Calculated properties

clean Cu(100), surface Cu atom (bonded to 8 Cu, and to P of the adsorbate; 0.1 Å above the adsorbate-free surface's top heavy atom) beside intact adsorbed PH3, coverage 0.99 per nm²; r2SCAN on r2SCAN+rVV10 geometries; ground-state Bader charge of Cu: 0.04 e; Bader charge on Cu in the core-hole state, including the charge of the hole: 0.53 e
bare, unpassivated (111) Cu2O, surface Cu atom (bonded to O, and to Cl of the adsorbate; 0.5 Å below the adsorbate-free surface's top heavy atom) beside reacted AlMe2Cl (split into CH3AlCl (on Cu and O) and CH3O (with O from the slab, with no bond to the surface)), coverage 0.81 per nm²; r2SCAN on r2SCAN+rVV10 geometries (remark: another termination may be more stable; the surface is metastable, as it has a lower form; other products may be lower); ground-state Bader charge of Cu: 0.54 e; Bader charge on Cu in the core-hole state, including the charge of the hole: 1.08 e